## Σ83 (119)[1-10] symmetric tilt grain boundary in diamond-cubic Ge
DFT (r2SCAN) results
remark: not checked against measurements; a lower structure may exist; may depend on the cell's size
work of separation into two free surfaces: 1.81 J/m^2

## Σ17 (334) symmetric tilt CSL boundary about the [1$\bar{1}$0] axis in fcc Al
DFT (r2SCAN) results
remark: not checked against measurements
work of separation into two free surfaces: 1.49 J/m^2

## (021) twin boundary in TiSi$_2$ with the C54 structure, with a the shortest axis and c the longest
RPBE results
remark: not checked against measurements
work of separation into two free surfaces: 2.27 J/m^2

## F-decorated interface (11.5 F/nm²) between two L1_2-phase Al$_3$Sc(111) crystals, bottom layer first, close-packed rows kept parallel, leads in twinned orientation
DFT (r2SCAN) results
remark: this method missed its lab check; an idealized interface; the parted faces rebuild; a lower structure may exist
work of separation for the easiest cleavage plane: 0.91 J/m^2